We ran DFT-LDA on In2AlNSb2 (I-4m2) and found that its electronic DOS in a window of about ±0.2 eV centered on the Fermi energy is 0.309 states/eV per atom, its stiffness matrix element C11 is 68.92 GPa, its stiffness matrix element C12 is 77.97 GPa, its stiffness matrix element C13 is 58.19 GPa, its stiffness matrix element C33 is 78.41 GPa and its stiffness matrix element C44 is 27.68 GPa.